{"formula": "half-Heusler NiMnSb", "sg": "F-43m", "case": "(110) surface, 4.1 Å film", "xc": "GGA-PBEsol", "mean distance to the nearest neighbour [Å]": 2.402, "distance between the film's outermost nuclei [Å]": 2.305, "shortest distance between two atoms [Å]": 2.346}
{"formula": "CaBiO3", "sg": "P2_1/c", "case": "(010) slab, 12.0 Å slab", "xc": "HSE", "mean distance to the nearest neighbour [Å]": 2.101, "distance between the film's outermost nuclei [Å]": 10.92, "shortest distance between two atoms [Å]": 1.950}
{"formula": "CdZn4O5", "sg": "I-4", "case": "(100) surface, 11.0 Å film", "xc": "HSE", "mean distance to the nearest neighbour [Å]": 1.954, "distance between the film's outermost nuclei [Å]": 10.22, "shortest distance between two atoms [Å]": 1.869}
{"formula": "TaWS4", "sg": "Pmmn", "case": "free-standing 2D crystal, 1L", "xc": "r2SCAN+D3(BJ)", "mean distance to the nearest neighbour [Å]": 2.422, "height between the outermost atoms [Å]": 3.117, "lattice constant a [Å]": 3.258, "lattice constant b [Å]": 5.656}
{"formula": "Sr5N2Se2", "sg": "C2/m", "case": "(110) surface, 9.2 Å film", "xc": "HSE", "mean distance to the nearest neighbour [Å]": 2.565, "distance between the film's outermost nuclei [Å]": 8.236, "shortest distance between two atoms [Å]": 2.414}
{"formula": "Ga-III", "case": "(001) slab, 11.2 Å slab", "xc": "r²SCAN", "mean distance to the nearest neighbour [Å]": 2.810, "distance between the film's outermost nuclei [Å]": 8.607, "shortest distance between two atoms [Å]": 2.810}
{"formula": "ordered AuBr0.5I0.5", "sg": "P4_2cm", "case": "free-standing 2D crystal, 2-layer", "xc": "r2SCAN+D3(BJ)", "mean distance to the nearest neighbour [Å]": 2.524, "height between the outermost atoms [Å]": 10.82, "mean spacing of the layers [Å]": 6.674}
{"formula": "ErAgSi", "sg": "P-62m", "case": "(10-10) slab, 6.0 Å slab", "xc": "GGA-PBEsol", "mean distance to the nearest neighbour [Å]": 2.700, "distance between the film's outermost nuclei [Å]": 4.955, "shortest distance between two atoms [Å]": 2.593}
{"formula": "SrCu3", "sg": "R-3m", "case": "(11-20) slab, 4.2 Å slab", "xc": "r²SCAN", "mean distance to the nearest neighbour [Å]": 2.530, "distance between the film's outermost nuclei [Å]": 2.111, "shortest distance between two atoms [Å]": 2.366}
{"formula": "Y5RhAu4", "sg": "P4/mmm", "case": "(110) surface, 10.0 Å film", "xc": "r²SCAN", "mean distance to the nearest neighbour [Å]": 2.923, "distance between the film's outermost nuclei [Å]": 7.790, "shortest distance between two atoms [Å]": 2.729}
{"formula": "FeCoNi2", "sg": "P-3m1", "case": "(11-20) surface, 3.7 Å film", "xc": "r²SCAN", "mean distance to the nearest neighbour [Å]": 2.357, "distance between the film's outermost nuclei [Å]": 2.378, "shortest distance between two atoms [Å]": 2.246}
{"formula": "SrPdTe", "sg": "I4_1md", "case": "(110) slab, 18.8 Å slab", "xc": "HSE", "mean distance to the nearest neighbour [Å]": 2.849, "distance between the film's outermost nuclei [Å]": 17.89, "shortest distance between two atoms [Å]": 2.573}
{"formula": "ordered W0.5Mo0.5Pt2", "sg": "P4/mmm", "case": "(110) slab, 5.8 Å slab", "xc": "r²SCAN", "mean distance to the nearest neighbour [Å]": 2.675, "distance between the film's outermost nuclei [Å]": 3.983, "shortest distance between two atoms [Å]": 2.648}
{"formula": "Mg2Y6C", "sg": "C2/m", "case": "(001) slab, 22.7 Å slab", "xc": "GGA-PBEsol", "mean distance to the nearest neighbour [Å]": 2.592, "distance between the film's outermost nuclei [Å]": 20.28, "shortest distance between two atoms [Å]": 2.379}
{"formula": "Ba3Sr3Ca", "sg": "P6_3/m", "case": "(0001) slab, 6.9 Å slab", "xc": "r²SCAN", "mean distance to the nearest neighbour [Å]": 4.102, "distance between the film's outermost nuclei [Å]": 3.543, "shortest distance between two atoms [Å]": 3.991}
{"formula": "IrRh4", "sg": "R-3m", "case": "(10-11) slab, 4.6 Å slab", "xc": "r²SCAN", "mean distance to the nearest neighbour [Å]": 2.534, "distance between the film's outermost nuclei [Å]": 4.183, "shortest distance between two atoms [Å]": 2.485}